{"formula": "ordered SnSe0.75S1.25", "sg": "Cm", "xc": "vdW-DF2", "remark": "doubtful", "average electron effective mass [m_0]": 0.39}
{"formula": "Ti3HfC2N2", "sg": "Cmmm", "xc": "r2SCAN+SOC", "ΔEf [eV per atom]": -1.50}
{"formula": "Pt3Ni2Au", "sg": "P4/mmm", "case": "at 5 GPa", "xc": "PBEsol", "lowest q = 0 optical phonon frequency ν_opt (minus sign if imaginary) [cm-1]": 63.59}
{"formula": "Ga2AlP3", "sg": "P3m1", "xc": "r2SCAN0", "calculated energy band gap [eV]": 3.09}
{"formula": "NiMoF6", "sg": "R-3", "xc": "PBEsol0", "calculated energy band gap [eV]": 2.94}
{"formula": "ceria (CeO2)", "sg": "Fm-3m", "experiment": "a = 5.409 Å (fluorite type), density = 7.13 g/cm³ (298 K)", "xc": "r2SCAN", "a-axis lattice constant [Å]": 5.437, "crystal density [g/cm³]": 7.112, "nearest-neighbor distance averaged over all atoms [Å]": 2.354, "minimum first-shell distance around O [Å]": 2.354, "maximum distance from O to its first-shell neighbors [Å]": 2.354}
{"formula": "V2O", "sg": "P-3m1", "xc": "HSE06", "remark": "without LO-TO splitting", "maximum zone-center phonon frequency (no LO-TO splitting) [cm-1]": 504}
{"formula": "GaAlP2", "sg": "Pmm2", "xc": "r2SCAN", "volume per atom [Å³ per atom]": 20.4}
{"formula": "Sb3AsO4F4", "sg": "P1", "xc": "LDA", "hole eff. mass (directional harmonic avg.) [m_0]": 1.277}
{"formula": "GaAl3P3As", "sg": "P3m1", "xc": "r2SCAN", "lowest q = 0 optical phonon frequency ν_opt (minus sign if imaginary) [cm-1]": 70.26, "relative permittivity εr (electronic contribution, averaged over directions)": 8.053, "n_avg (long-wavelength limit, mean over directions)": 2.838}
{"formula": "Hf2V3Co", "sg": "R-3m", "case": "-2% uniaxial strain along [11-20]", "xc": "HSEsol", "near-Fermi-level density of states (DOS, window half-width ≈ 0.2 eV) [states/eV per atom]": 0.311, "strain energy [meV/atom]": 3.073, "σ_uniaxial (tensile > 0) [GPa]": -3.092}
{"formula": "Pt2CuAl", "sg": "Pmmm", "xc": "MACE-MPA-0 (machine-learned potential)", "ΔEf [eV per atom]": -0.69}